formula; system; theory; remark; result
α-Al2O3; nearest-neighbor Ca_Al–Zr_Al pair, charge +2, spin 1, about C1 symmetry, nucleus: O with 4 Al at 1.87 to 2.19 Å and 1 O at 2.14 Å, with the most spin, mean of 2 alike; hybrid DFT (HSE06); -; "isotropic hyperfine interaction with the oxygen-17 nucleus -28.9 MHz; axial component of the ¹⁷O hyperfine tensor, (A∥ − A_iso)/2 -40.6 MHz; ¹⁷O NQCC -8.46 MHz; EFG asymmetry parameter η 0.38; Voronoi spin population of the atom 0.493 electrons; PAW-sphere s spin population of the atom 0.011 electrons"
RuO4 on a Si0.5Ge0.5(100) slab with Si-bound OH and Ge-bound H on each dimer, on alternating sides of the row; not dissociated, surface concentration 0.82E14 cm-2; RPBE-D3//r2SCAN+rVV10; "not checked against measurements; one random arrangement of the alloy; at best metastable, as a reacted form is lower in r2SCAN+rVV10; a bond of the surface opens"; adsorption energy (negative if bound) -1.75 eV
a shorted capacitor of polar (Pca21) Hf0.5Zr0.5O2 (111) between Ru(0001) electrodes; 6 cation planes thick, ordered alloy, hcp Ru strained to fit the film, single domain, polarization counted from cubic fluorite, with Ga in place of all the outermost cations and 1/2 O removed for each outermost cation at its top interface, polarized toward the top interface; r2SCAN+rVV10; "not checked against measurements; an interface reacted"; out-of-plane electric field in the film (negative when opposite to the polarization) 5.9 MV/cm
Ru(0001)-p(2×2)-O (θ = 1/4, hcp sites); "C atom (bonded to 2 H, N and C; C-N 1.49 Å, C-C 1.52 Å; one of 2 alike) of intact adsorbed SiH2(NEt2)2, surface concentration Γ = 0.57 nm⁻²"; RPBE ΔSCF on r2SCAN+rVV10 geometries; "its lab check passed, but had no case like this; partly dissociated, with a bond stretched by over 18%; at best metastable, as a reacted form is lower; a bond of the surface opens"; binding energy of the C 1s photoemission line (zero at the Fermi level, calibrated using one measured line) 285.81 eV